Computed values

compound & case & theory & remark & result \\
\hline
(101)-oriented alpha-cristobalite SiO₂ with 4.9 Q3 Si-OH surface sites per nm² & band of the antisymmetric deformation of CH3 bonded to N (mixed with the umbrella of CH3 bonded to N; 8 modes per cell) at the reacting site after the step O-H* + SiMe2(NMe2)2 → O-SiMe(NMe2)2* + CH4, 1.6 nm² cell & DFT-PBEsol & not checked against measurements; the product may have lower forms; rough, from few k-points & IR intensity per cell summed over both in-plane directions 95 km/mol \\
bimolecular gas-phase addition step CH₃OH + MoOCl₄ → Mo(CH₃O)(OH)Cl₄ & - & transition-state theory with Eckart tunneling on ωB97M-V//ωB97X-D3(BJ) (ωB97X-V for some structures) & not checked against measurements; may be far slower at low pressure & log10 of the per-collision reaction probability at 100 °C in the high-pressure limit -18.8; log10 of the per-collision reaction probability at 200 °C in the high-pressure limit -16.1; log10 of the per-collision reaction probability at 300 °C in the high-pressure limit -14.2; log10 of the per-collision reaction probability at 400 °C in the high-pressure limit -12.9 \\
appearance of H⁺ from gaseous ZrH₃(SH) under electron impact (co-products: ZrH₂(SH) + 2 e⁻) & - & CCSD(T)//ωB97X-D3(BJ) & not checked against measurements & 0 K thermochemical limit for the reaction 16.66 eV \\
amorphous indium gallium oxide with an atomic In:Ga ratio of 1:2 & O atom (neighbours Ga at 1.86 Å (which has 4 O), Ga at 1.93 Å (5 O), Ga at 1.95 Å (3 O); 4.97 Å from the defect) at an O vacancy (charge +1; the missing O was bonded to 1 In and 2 Ga; nearest metals Ga at 1.7 Å, In at 1.9 Å, Ga at 2.3 Å, In at 2.7 Å and Ga at 3.5 Å) & DFT-r2SCAN & not checked against measurements; a learned potential made the glass; this form is never the stable one in HSE06 & contact hyperfine parameter for O-17 -67.5 MHz; ¹⁷O hyperfine coupling A_xx (smallest-magnitude principal value) -56.6 MHz; ¹⁷O hyperfine coupling A_yy (intermediate-magnitude principal value) -56.8 MHz; oxygen-17 principal hyperfine parameter A of largest magnitude -89.2 MHz \\
gas-phase ligand-exchange reaction Al(CH₃)₂Cl + Si₂H₆ → AlH(CH₃)₂ + SiH₃SiH₂Cl & - & ωB97M-V//ωB97X-D3(BJ) & not checked against measurements & molar reaction enthalpy Δ_rH at T = 298 K 86.7 kJ mol⁻¹; Gibbs free energy change for the reaction at 100 °C and 1 bar 81.0 kJ mol⁻¹; Gibbs free energy change for the reaction at 200 °C and 1 bar 79.6 kJ mol⁻¹; Gibbs free energy change for the reaction at 300 °C and 1 bar 78.2 kJ mol⁻¹; Gibbs free energy change for the reaction at 400 °C and 1 bar 76.8 kJ mol⁻¹ \\
gas-phase dissociative ionization e⁻ + AuMe(C2H4) → AuMe + C2H4⁺ + 2 e⁻ & - & r2SCAN-D4//ωB97X-D3(BJ) & not checked against measurements & 0 K thermochemical limit for the reaction 11.47 eV \\
cleavage of the SnCl₃–Br bond in gas-phase SnCl₃Br & - & r2SCAN-D4//ωB97X-D3(BJ) & not checked against measurements & bond dissociation energy (BDE) at 0 K 2.97 eV \\
hydroxylated m-HfO₂(001) at a bridging OH coverage of 7.6 nm⁻² & surface Hf atom (bonded to 6 O, and to Cl of the adsorbate; 1.1 Å below the adsorbate-free surface's top heavy atom) beside the adsorbed product of the step O-H* + HfCl4 → O-HfCl3* + HCl, coverage 0.95 per nm² & PBEsol ΔSCF on r2SCAN+rVV10 geometries & its lab check passed, but had no case like this; its calibration, in a metal, may not carry over; the product may have lower forms; less sure for a transition metal in a compound & Hf 4f7/2 core-level binding energy (CLBE, from the surface's pre-adsorption vacuum level, aligned to one measured peak) 20.97 eV \\